LDA+U run on V2O5 in Pnma, Cl substituting for O (site 2 of 4), 1 in 20 finished: net spin moment of the cell = 1 μB, largest spin moment on one atom = 0.652 μB